crystal & space group & system & functional & result \\
\hline
Bi$_2$CdZnO$_4$Cl$_2$ & Pm & - & r2SCAN+D4 & computed least direct gap 3.84 eV \\
ZnTiN2 & Pna21 & (110) surface & r2SCAN meta-GGA & ionization energy 4.89 eV \\
HfNb$_{31}$Ge$_{15}$B & Cm & - & r2SCAN meta-GGA & computed band gap 0.00 eV \\
Sr7EuAg8(AsO4)8 & Cm & - & r2SCAN meta-GGA & energy of formation -1.81 eV/atom \\